germanium (P-3m1), point defect Rh(Ge), 1 in 36
functional: PBEsol
remark: doubtful
net spin magnetic moment per cell: 0.231 Bohr magnetons
largest single-site spin moment (m_max): 0.050 Bohr magnetons

Li8N2Te (I41md), Bi substituting for Te, 1 in 4
functional: r2SCAN
remark: doubtful: the moment doesn't fit the electron count, so bands are partly filled on this k-mesh
net spin magnetic moment per cell: 0.680 Bohr magnetons
largest single-site spin moment (m_max): 0.104 Bohr magnetons

Zn3SSe2 (I-4m2), point defect As(Se), 1 in 10
functional: LDA
remark: doubtful: the moment doesn't fit the electron count, so bands are partly filled on this k-mesh
net spin magnetic moment per cell: 0.864 Bohr magnetons
largest single-site spin moment (m_max): 0.296 Bohr magnetons

In3P2As (Pmm2), neutral In-on-As antisite, 24-atom cell
functional: LAK
remark: doubtful: the moment doesn't fit the electron count, so bands are partly filled on this k-mesh
net spin magnetic moment per cell: 0.779 Bohr magnetons
largest single-site spin moment (m_max): 0.136 Bohr magnetons

Zr3Mn8Ga (P3m1), neutral point defect Vac(Mn) (next to 6 Mn), 36-atom cell
functional: PBEsol
remark: doubtful
net spin magnetic moment per cell: 5.453 Bohr magnetons

indium pyrosilicate (C2/m), point defect Hg(In), 1 in 6
functional: WC
net spin magnetic moment per cell: 0.999 Bohr magnetons
largest single-site spin moment (m_max): 0.162 Bohr magnetons

Mg2ZrSnO6 (R3), neutral point defect Vac(Mg) (site 2 of 2), 40-atom cell
functional: LAK
net spin magnetic moment per cell: 2 Bohr magnetons
largest single-site spin moment (m_max): 0.292 Bohr magnetons

CsLiMnTe2 (I-4m2), Ga substituting for Mn, 1 in 5
functional: r²SCAN+rVV10
remark: not the ground state
net spin magnetic moment per cell: 19 Bohr magnetons
largest single-site spin moment (m_max): 4.473 Bohr magnetons

Ca2NbN3 (Cmc21), neutral point defect H(i), 36-atom cell
functional: r2SCAN
net spin magnetic moment per cell: 1 Bohr magnetons
largest single-site spin moment (m_max): 0.178 Bohr magnetons

ordered Hf0.6Zr0.4S1.8Se0.2 (P3m1), point defect Cl(S) (site 7 of 9), 1 in 27
functional: r²SCAN+rVV10
remark: doubtful
net spin magnetic moment per cell: 0.487 Bohr magnetons
largest single-site spin moment (m_max): 0.073 Bohr magnetons

ScAuOSe (P21), neutral point defect Vac(Sc) (site 2 of 2), 32-atom cell
functional: DD-RSH-CAM
remark: doubtful
net spin magnetic moment per cell: 0.000 Bohr magnetons
largest single-site spin moment (m_max): 0.095 Bohr magnetons

orthorhombic dicadmium stannate, neutral point defect Vac(Sn), 28-atom cell
functional: SCAN
net spin magnetic moment per cell: 4 Bohr magnetons
largest single-site spin moment (m_max): 0.718 Bohr magnetons

dimagnesium silicate (Fd-3m), point defect Ir(Si), 1 in 4
functional: PBEsol
net spin magnetic moment per cell: 1 Bohr magnetons
largest single-site spin moment (m_max): 0.468 Bohr magnetons

Mg3Cd5Te8 (Pm), neutral Mg vacancy (site 3 of 3), 32-atom cell
functional: r2SCAN
net spin magnetic moment per cell: 2 Bohr magnetons
largest single-site spin moment (m_max): 0.381 Bohr magnetons

Ta4Mn5Al (P4/mmm), neutral point defect Vac(Al), 40-atom cell
functional: SOGGA
remark: doubtful: the result may owe much to the strain of another method's geometry
net spin magnetic moment per cell: 11.74 Bohr magnetons
largest single-site spin moment (m_max): 1.687 Bohr magnetons

aluminum(III) oxide (Pm), point defect Hg(Al) (site 6 of 6), 1 in 12
functional: PBEsol
net spin magnetic moment per cell: 1 Bohr magnetons
largest single-site spin moment (m_max): 0.238 Bohr magnetons